Calculated properties

hydroxylated bixbyite Y2O3(111), with 3.1 bridging OH per nm², C atom (in CHO2; bonded to H and 2 O) of reacted HCOOH (split into CHO2 (on Y) and H (on O)), coverage 0.52 per nm² by r2SCAN ΔSCF on r2SCAN+rVV10 geometries (remark: not checked against measurements; other products may be lower) => initial-state part of the C 1s shift (relative to C bonded to H and 2 O in gaseous HCOOH) -0.91 eV
pristine TiN(100), C atom (in C9H21O3Ti; bonded to 3 H and C; one of 6 alike) of the adsorbed product of the step Ti(OiPr)4 → Ti(OiPr)3* + OiPr*, coverage 0.86 per nm² by r2SCAN ΔSCF on r2SCAN+rVV10 geometries (remark: not checked against measurements; not fully relaxed in its magnetic state; the product may have lower forms) => initial-state part of the C 1s shift (relative to C bonded to 3 H and C in gaseous Ti(OiPr)4, after adding the adsorbate-free surface's work function) 0.55 eV
clean Mo(110), C atom (bonded to H and 2 C, and to 3 Mo of the surface) of intact adsorbed Pt(MeCp)Me3, coverage 0.89 per nm² by r2SCAN ΔSCF on r2SCAN+rVV10 geometries (remark: not checked against measurements; partly dissociated, with a bond stretched by over 18%) => initial-state part of the C 1s shift (relative to C bonded to H, 2 C and Pt in gaseous Pt(MeCp)Me3, 1.41, 1.43 and 2.33 Å from its heavy neighbours, after adding the adsorbate-free surface's work function) 1.36 eV
(101)-oriented α-cristobalite SiO2 with a single-silanol surface concentration of 4.9 × 10¹⁴ cm⁻², C atom (bonded to H, 2 C and La; one of 12 alike) of intact adsorbed La(iPrCp)3, coverage 0.61 per nm² by r2SCAN ΔSCF on r2SCAN+rVV10 geometries (remark: not checked against measurements) => initial-state part of the C 1s shift (relative to C bonded to H, 2 C and La in gaseous La(iPrCp)3, a mean over 12 such atoms) 0.17 eV